Simulation summary

Q: What does ωB97X-D3(BJ) give for gaseous BCl2(dmp) (name: dichloro(3-dimethylaminopropyl)borane)?
A: The ZPE is 4.886 eV.

Task: estimate the ωB97X-D3(BJ) result for gaseous ReH4⁺ (triplet, cation of: rhenium tetrahydride).
Answer: ZPE 0.776 eV, lowest normal-mode frequency (harmonic) 605 cm-1 and highest harmonic frequency ω_max 2244 cm-1

Task: estimate the ωB97X-D3(BJ) result for gaseous MoO2(NMe2)2⁺ (doublet, cation of: bis(dimethylamido)dioxomolybdenum).
Answer: ZPE 4.630 eV

Task: estimate the ωB97X-D3(BJ) result for gaseous RhBr4 (name: rhodium tetrabromide).
Answer: ZPE 0.093 eV, lowest normal-mode frequency (harmonic) 44 cm-1 and highest harmonic frequency ω_max 327 cm-1

Q: What does ωB97X-D3(BJ) give for gaseous ZrF4(SMe2)⁺ (doublet, in loosely held pieces, cation of: (dimethyl sulfide)tetrafluorozirconium)?
A: The ZPE is 2.287 eV.

Task: estimate the ωB97X-D3(BJ) result for gaseous La(iPrCp) (name: (isopropylcyclopentadienyl)lanthanum) (remark: a ground state's spin is unsure).
Answer: ZPE 4.600 eV

Q: What does ωB97X-D3(BJ) give for gaseous AlMe2(OEt)⁻ (doublet, anion of: ethoxodimethylaluminium) (remark: the ion is at best metastable)?
A: The ZPE is 3.810 eV.

Task: estimate the ωB97X-D3(BJ) result for gaseous GeCl(NH2)3⁺ (doublet, cation of: triaminochlorogermane).
Answer: ZPE 2.156 eV

Task: estimate the ωB97X-D3(BJ) result for gaseous GeF3⁺ (singlet, cation of: trifluorogermyl radical).
Answer: ZPE 0.202 eV

Task: estimate the ωB97X-D3(BJ) result for gaseous Mo(CO)2(CNMe)⁻ (doublet, anion of: dicarbonyl(methyl isocyanide)molybdenum).
Answer: ZPE 1.744 eV

Task: estimate the ωB97X-D3(BJ) result for gaseous Cu(acac)(NCMe)⁻ (doublet, anion of: (acetonitrile)(acetylacetonato)copper) (remark: the ion is at best metastable).
Answer: ZPE 4.257 eV

Task: estimate the ωB97X-D3(BJ) result for gaseous MoCp2Me⁺ (triplet, cation of: bis(cyclopentadienyl)(methyl)molybdenum) (remark: a ground state's spin is unsure).
Answer: ZPE 5.692 eV

Q: What does ωB97X-D3(BJ) give for gaseous La(CF3)2⁻ (triplet, rearranged, anion of: bis(trifluoromethyl)lanthanum)?
A: The ZPE is 0.555 eV.

Q: What does ωB97X-D3(BJ) give for gaseous HfF(NH2)⁻ (doublet, anion of: amidofluorohafnium)?
A: The ZPE is 0.656 eV, the lowest normal-mode frequency (harmonic) is 83 cm-1 and the highest harmonic frequency ω_max is 3646 cm-1.

Task: estimate the ωB97X-D3(BJ) result for gaseous Te(OH)(OMe)⁻ (doublet, anion of: hydroxo(methoxo)tellurium).
Answer: ZPE 1.430 eV, lowest normal-mode frequency (harmonic) 36 cm-1 and highest harmonic frequency ω_max 3875 cm-1

Task: estimate the ωB97X-D3(BJ) result for gaseous GeOI (name: iodooxogermanium).
Answer: ZPE 0.079 eV

Q: What does ωB97X-D3(BJ) give for gaseous Cd(OH)⁺ (singlet, cation of: hydroxocadmium)?
A: The ZPE is 0.329 eV.

Task: estimate the ωB97X-D3(BJ) result for gaseous PMe2(iPr)⁺ (doublet, cation of: isopropyldimethylphosphine).
Answer: ZPE 4.647 eV

Task: estimate the ωB97X-D3(BJ) result for gaseous BCl2(Me-amd)⁻ (doublet, anion of: dichloro(N,N'-dimethylacetamidinato)borane).
Answer: ZPE 3.723 eV

Task: estimate the ωB97X-D3(BJ) result for gaseous PFBr2⁻ (doublet, anion of: dibromofluorophosphine).
Answer: ZPE 0.099 eV

Task: estimate the ωB97X-D3(BJ) result for gaseous MnBr(CO)⁻ (quartet, anion of: bromo(carbonyl)manganese) (remark: the ion may have a lower form).
Answer: ZPE 0.216 eV, lowest normal-mode frequency (harmonic) 68 cm-1 and highest harmonic frequency ω_max 1803 cm-1

Task: estimate the ωB97X-D3(BJ) result for gaseous Rh(thd) (name: (2,2,6,6-tetramethyl-3,5-heptanedionato)rhodium) (remark: a ground state's spin is unsure).
Answer: ZPE 7.738 eV

Task: estimate the ωB97X-D3(BJ) result for gaseous Sc(SiH3)3 (name: tris(silyl)scandium).
Answer: ZPE 1.913 eV

Task: estimate the ωB97X-D3(BJ) result for gaseous ZrF4(OH2)⁺ (doublet, in loosely held pieces, cation of: aquatetrafluorozirconium) (remark: DFT may falsely share the charge between the ion's pieces).
Answer: ZPE 0.737 eV, lowest normal-mode frequency (harmonic) 33 cm-1 and highest harmonic frequency ω_max 3600 cm-1